DFT results

amorphous Si3N4 surface with 4.3 NH2 nm⁻² and 4.3 NH nm⁻², reaction N-H* + MoO2Cl2 → N-MoO2Cl* + HCl at a full inhibitor layer of butanoic acid (bound by nPrCOOH + NH2* → C4H7O2* + NH3; 4.3 per nm²), 1.16 nm² cell by HSE06-D3(BJ)//r2SCAN+rVV10 (remark: not checked against measurements; its edge-sharing tetrahedra may be unusually reactive; one patch of a glass that a learned potential made; the slab has a lower form) => transition-state energy (relative to the separated reactants) 0.43 eV, activation barrier (from the adsorbed state) 1.56 eV, reaction energy (from the separated reactants to the adsorbed products) -0.32 eV, reaction energy (from the separated reactants to the separated products) 0.13 eV
clean (110) surface of molybdenum, reaction Hf(NMe2)4 → Hf(NMe2)3* + NMe2* (Hf(NMe2)4 = tetrakis(dimethylamido)hafnium) at a full inhibitor layer of acetylacetone (enol) (bound by Hacac → C5H7O2* + ½ H2; 3.3 per nm²), 1.54 nm² cell by rev-vdW-DF2//r2SCAN+rVV10 (remark: not checked against measurements; from a constrained structure, not a true saddle; the inhibitors move aside, over an unknown barrier) => transition-state energy (relative to the separated reactants) 4.39 eV, activation barrier (from the adsorbed state) 5.03 eV, shift of the transition-state energy by the inhibitor (inhibited less uninhibited surface, each at its best site) 7.13 eV
bare W(110), reaction HfCp(NMe2)3 → C11H22HfN3* + H* (by C-H scission; HfCp(NMe2)3 = (cyclopentadienyl)tris(dimethylamido)hafnium) at a full inhibitor layer of acetylacetone (enol) (bound by Hacac → C5H7O2* + ½ H2; 2.7 per nm²), 1.48 nm² cell by r2SCAN+rVV10 (remark: not checked against measurements) => transition-state energy (relative to the separated reactants) 1.67 eV, activation barrier (from the adsorbed state) 2.49 eV, shift of the transition-state energy by the inhibitor (inhibited less uninhibited surface, each at its best site) 4.88 eV
amorphous SiO2 with 4.1 OH per 100 Å² of surface, reaction O-[C3H9Si]* + RuCpEt(CO)2 → O-Ru(C5H5)(CO)2* + [C3H9Si]Et (RuCpEt(CO)2 = dicarbonyl(cyclopentadienyl)(ethyl)ruthenium) at a full inhibitor layer of (dimethylamino)trimethylsilane (bound by SiMe3(NMe2) + H* → SiC3H9* + C2H7N; 2.8 per nm²), less one molecule per cell,, 1.45 nm² cell by optB88-vdW//r2SCAN+rVV10 (remark: not checked against measurements; from a constrained structure, not a true saddle; one patch of a glass that a learned potential made; the slab has a lower form) => transition-state energy (relative to the separated reactants) 4.18 eV, activation barrier (from the adsorbed state) 5.13 eV
amorphous HfO2 with 6.7 OH per 100 Å² of surface, reaction O-H* + HfCp2Cl2 → O-Hf(C5H5)Cl2* + CpH (HfCp2Cl2 = dichlorobis(cyclopentadienyl)hafnium) at a full inhibitor layer of bis(dimethylamino)dimethylsilane (bound by SiMe2(NMe2)2 + H* → SiC4H12N* + C2H7N; 1.7 per nm²), 1.19 nm² cell by ωB97M-V//r2SCAN+rVV10 (remark: not checked against measurements; from a constrained structure, not a true saddle; one patch of a glass that a learned potential made) => transition-state energy (relative to the separated reactants) 1.59 eV, activation barrier (from the adsorbed state) 2.38 eV, shift of the transition-state energy by the inhibitor (inhibited less uninhibited surface, each at its best site) 2.25 eV
amorphous Al2O3 with 7.2 OH per 100 Å² of surface, reaction O-[C10H23Si]* + MoCl5 → O-MoCl4* + [C10H23Si]Cl at a full inhibitor layer of (dimethylamino)dimethyl(octyl)silane (bound by SiMe2(nOct)(NMe2) + H* → SiC10H23* + C2H7N; 2.7 per nm²), less one molecule per cell,, 1.11 nm² cell by rev-vdW-DF2//r2SCAN+rVV10 (remark: not checked against measurements; an unconfirmed saddle; energies may be too low, as the slab itself rearranged; one patch of a glass that a learned potential made; the slab has a lower form) => transition-state energy (relative to the separated reactants) 0.25 eV, activation barrier (from the adsorbed state) 1.00 eV
amorphous Ta2O5 with 4.7 OH per nm², reaction Hf(NEtMe)4 → Hf(NEtMe)3* + NEtMe* (Hf(NEtMe)4 = tetrakis(ethylmethylamido)hafnium), 1.27 nm² cell by r2SCAN+rVV10 (remark: this method missed its lab check on barriers; one patch of a glass that a learned potential made; other bonds change too; the slab has a lower form) => transition-state energy (relative to the separated reactants) -1.46 eV
clean (0001) surface of ruthenium, reaction Ru(chd)(CO)3 → Ru(chd)(CO)2* + CO* (Ru(chd)(CO)3 = tricarbonyl(1,3-cyclohexadiene)ruthenium) at a full inhibitor layer of acetic acid (bound by AcOH → C2H3O2* + ½ H2; 7.6 per nm²), less one molecule per cell,, 1.57 nm² cell by r2SCAN+rVV10 (remark: not checked against measurements; from a constrained structure, not a true saddle; the inhibitors move aside, over an unknown barrier) => transition-state energy (relative to the separated reactants) 2.27 eV, activation barrier (from the adsorbed state) 2.80 eV, shift of the transition-state energy by the inhibitor (inhibited less uninhibited surface, each at its best site) 6.33 eV